{"formula": "ScZr8", "sg": "#139", "case": "(001) surface, 4.4 Å thin film", "xc": "DFT (r2SCAN)", "surface energy σ [J/m^2]": 1.3}
{"formula": "orthorhombic CsAgCl2", "case": "(001) surface, 5.5 Å thin film", "xc": "PET-OMat-S (machine-learned potential)", "surface energy σ [J/m^2]": 0.1}
{"formula": "PdCo2NiGe2", "sg": "#156", "case": "(11-20) surface, 6.0 Å thin film", "xc": "DFT (r2SCAN)", "remark": "doubtful: it includes the strain energy of another functional's geometry", "surface energy σ [J/m^2]": 1.4}
{"formula": "Sc2InAlN4", "sg": "#123", "case": "(110) surface, 11.1 Å thin film", "xc": "DFT (LDA)", "remark": "doubtful: it includes the strain energy of another functional's geometry", "surface energy σ [J/m^2]": 1.1}
{"formula": "ScIrO4", "sg": "#14", "case": "(010) surface, 7.6 Å thin film", "xc": "MS-PBEl", "remark": "doubtful: it includes the strain energy of another functional's geometry", "surface energy σ [J/m^2]": 1.4}
{"formula": "LaRu2GeP", "sg": "I4mm", "case": "(100) surface, 4.1 Å film", "xc": "DFT (LDA)", "remark": "doubtful: it includes the strain energy of another functional's geometry", "surface energy σ [J/m^2]": 2.0}
{"formula": "MoCo3", "sg": "#59", "case": "(100) surface, 8.0 Å thin film", "xc": "PET-OMat-S (machine-learned potential)", "surface energy σ [J/m^2]": 2.5}
{"formula": "Fe5Sn", "sg": "#164", "case": "(10-10) surface, 14.2 Å thin film", "xc": "DFT (r2SCAN)", "surface energy σ [J/m^2]": 2.1}